| crystal | system | functional | remark | IR intensity per cell with the field normal to the surface [km/mol] |
|---|---|---|---|---|
| (101)-oriented alpha-cristobalite SiO2 with 4.9 Q3 Si-OH surface sites per nm² | band of the O-H stretch of weakly hydrogen-bonded OH bonded to Si (one mode per cell) at the reacting site after the step O-H* + Ir(MeCp)(chd) → O-Ir(chd)* + MeCpH (chd = 1,3-cyclohexadiene), 1.6 nm² per periodic cell | r2SCAN+rVV10 | not checked against measurements; the product may have lower forms | 3.0 |